Computed values

At the r2SCAN ΔSCF on r2SCAN+rVV10 geometries level, a Br atom (in Br3Hf; bonded to Hf; accepting an H bond from N; one of 2 alike) of reacted HfBr4 (split into Br3Hf (on N) and Br (on Si)) on a-Si₃N₄ with 4.3 NH₂ sites and 4.3 NH sites per nm² of surface (coverage 0.86 × 10¹⁴ cm⁻²) (remark: its lab check passed, but had no case like this; one small patch, and a learned potential made the glass; the surface is metastable, as it has a lower form; other products may be lower) shows a Br 3d5/2 BE (vs. E_vac of the adsorbate-free surface, one-point calibration to experiment) of 73.35 eV. At the DFT-r2SCAN level, O-site Cl in amorphous In-Ga mixed oxide ([In]:[Ga] = 3:1) (charge +1, as a chloride ion, with Cl bonded to Ga at 2.33 Å, Ga at 2.67 Å, In at 2.80 Å, In at 2.91 Å) (remark: a learned potential made the glass) shows a harmonic wavenumber of the highest localised defect vibration (host immobilised) of 279 1/cm and a Bader charge on that Cl atom of -0.67 e.